First-principles data

With DFT-PBE, we obtain for monoclinic KNaH$_2$S$_2$ [Pm] a m$_h$* (harmonic average over directions) of 1.038 mₑ.
With GLLB-SC, we obtain for a two-dimensional crystal of 4H-GaSe (layer count 1) a m$_h$* (harmonic average over directions) of 2.799 mₑ.
With DFT (r2SCAN), we obtain for orthorhombic AlTaO$_4$ [Cmmm] a m$_h$* (harmonic average over directions) of 1.633 mₑ.
With DFT-PBEsol, we obtain for tetragonal AgBiMo$_2$O$_8$ [I$\bar{4}$] (remark: doubtful) a m$_h$* (harmonic average over directions) of 4.708 mₑ.
Calculations on monoclinic BiSbSTe$_2$ [Cm] with PBE+D3 (remark: doubtful: the gap is so narrow that the bands may be inverted) yield a m$_h$* (harmonic average over directions) of 0.143 mₑ.
With LAK, we obtain for SnPb2SiO8 [P2] (remark: doubtful) a m$_h$* (harmonic average over directions) of 3.500 mₑ.
With DFT (LDA), we obtain for monoclinic Bi$_4$Se$_2$S$_3$Te [Cm] a m$_h$* (harmonic average over directions) of 0.281 mₑ.
Calculations on monoclinic SnPtS$_4$ [C2/m] with DFT (LDA) (remark: doubtful: the gap is so narrow that the bands may be inverted) yield a m$_h$* (harmonic average over directions) of 0.438 mₑ.